When Na2TaNbO6 (space group R3) is calculated with r2SCAN+D3(BJ), the shear modulus (Hill average) is 46.22 GPa, the Young's modulus (Hill average) is 119.0 GPa, the highest zone-centre vibration of the computed cell is 801.3 cm⁻¹, the energy of mixing from NaNbO3 and NaTaO3 in the R-3 structure is 1.170 meV/atom, the Poisson's ratio (Hill average) is 0.287 and the longitudinal speed of sound in a polycrystal is 5.314 km/s. When orthorhombic W2Si3Ge (space group No. 38) is calculated with MACE-MPA-0 (machine-learned potential), the shear modulus (Hill average) is 179.4 GPa and the Young's modulus (Hill average) is 440.8 GPa. When rhombohedral In2CTe (space group No. 160) is calculated with PET-MAD-S 1.6 (machine-learned potential), the shear modulus (Hill average) is 26.71 GPa, the Young's modulus (Hill average) is 69.20 GPa, the elastic constant C11 is 112.8 GPa, the elastic constant C12 is 33.66 GPa, the elastic constant C13 is 28.97 GPa and the elastic constant C33 is 99.48 GPa. We ran PET-OMat-S (machine-learned potential) on tetragonal Fe4Ni (space group No. 87) and found that its shear modulus (Hill average) is 62.89 GPa, its Young's modulus (Hill average) is 166.6 GPa, its elastic constant C11 is 242.8 GPa, its elastic constant C12 is 82.95 GPa, its elastic constant C13 is 145.1 GPa and its elastic constant C33 is 194.4 GPa. When cubic Sr4H3F5 (space group No. 215) is calculated with PET-MAD-S 1.6 (machine-learned potential), the shear modulus (Hill average) is 33.57 GPa, the Young's modulus (Hill average) is 84.61 GPa, the highest zone-centre vibration of the computed cell is 928.7 cm⁻¹, the energy of mixing from SrF2 and SrH2 in the Fm-3m structure is -2.015 meV/atom, the Poisson's ratio (Hill average) is 0.260 and the longitudinal speed of sound in a polycrystal is 5.194 km/s. We ran SevenNet-0 (machine-learned potential) on HfZr2MoB8 (space group Pmmm) and found that its shear modulus (Hill average) is 105.2 GPa, its Young's modulus (Hill average) is 278.2 GPa and its Poisson's ratio (Hill average) is 0.322. We ran PET-OMAD-S (machine-learned potential) on orthorhombic Cu2CdSnTe2S2 (space group No. 42) and found that its shear modulus (Hill average) is 18.31 GPa, its Young's modulus (Hill average) is 49.67 GPa and its Poisson's ratio (Hill average) is 0.357. We ran MACE-MPA-0 (machine-learned potential) on rhombohedral Sn2SeO3 (space group No. 166) and found that its shear modulus (Hill average) is 36.25 GPa, its Young's modulus (Hill average) is 93.94 GPa, its elastic constant C11 is 120.1 GPa, its elastic constant C12 is 50.72 GPa, its elastic constant C13 is 50.05 GPa and its elastic constant C33 is 151.8 GPa. We ran PET-OMat-S (machine-learned potential) on orthorhombic Nb2WTaMo (space group No. 38) and found that its shear modulus (Hill average) is 57.00 GPa, its Young's modulus (Hill average) is 156.8 GPa, its highest zone-centre vibration of the computed cell is 244.3 cm⁻¹, its energy of mixing from Nb2WMo2 and Nb2WTa2 in the Fmm2 structure is -59.1 meV/atom, its Poisson's ratio (Hill average) is 0.376 and its longitudinal speed of sound in a polycrystal is 4.798 km/s. When monoclinic Ba2BiPbO6 (space group No. 12) is calculated with MACE-MPA-0 (machine-learned potential), the shear modulus (Hill average) is 31.91 GPa, the Young's modulus (Hill average) is 86.39 GPa, the highest zone-centre vibration of the computed cell is 453.1 cm⁻¹, the energy of mixing from BaBiO3 and BaPbO3 in the C2/m structure is -9.818 meV/atom, the Poisson's ratio (Hill average) is 0.353 and the longitudinal speed of sound in a polycrystal is 4.258 km/s. When monoclinic Cd2Zn2S3Se (space group No. 6) is calculated with PET-OMat-S (machine-learned potential), the shear modulus (Hill average) is 22.97 GPa, the Young's modulus (Hill average) is 60.66 GPa and the Poisson's ratio (Hill average) is 0.320. When orthorhombic Pt3PdSi4 (space group No. 26) is calculated with MACE-MPA-0 (machine-learned potential), the shear modulus (Hill average) is 65.63 GPa, the Young's modulus (Hill average) is 175.4 GPa, the highest zone-centre vibration of the computed cell is 362.9 cm⁻¹, the Poisson's ratio (Hill average) is 0.336, the longitudinal speed of sound in a polycrystal is 4.902 km/s and the transverse speed of sound in a polycrystal is 2.436 km/s. We ran PET-OMat-S+D3(BJ) (machine-learned potential) on monoclinic In3GaSe4 (space group No. 11) and found that its shear modulus (Hill average) is 15.36 GPa, its Young's modulus (Hill average) is 39.18 GPa and its Poisson's ratio (Hill average) is 0.275. When hexagonal WCu5 (space group No. 182) is calculated with PET-OMat-S (machine-learned potential), the shear modulus (Hill average) is 46.22 GPa, the Young's modulus (Hill average) is 126.8 GPa, the elastic constant C11 is 254.0 GPa, the elastic constant C12 is 140.5 GPa, the elastic constant C13 is 108.7 GPa and the elastic constant C33 is 252.8 GPa. When rhombohedral Zn5SeTe4 (space group No. 160) is calculated with Stillinger-Weber (force field), the shear modulus (Hill average) is 24.31 GPa, the Young's modulus (Hill average) is 64.38 GPa, the elastic constant C11 is 96.21 GPa, the elastic constant C12 is 46.35 GPa, the elastic constant C13 is 41.57 GPa and the elastic constant C33 is 97.55 GPa. We ran MACE-MPA-0 (machine-learned potential) on rhombohedral Li2TaNbO6 (space group No. 146) and found that its shear modulus (Hill average) is 68.54 GPa, its Young's modulus (Hill average) is 169.3 GPa, its elastic constant C11 is 196.9 GPa, its elastic constant C12 is 51.73 GPa, its elastic constant C13 is 62.25 GPa and its elastic constant C33 is 213.3 GPa.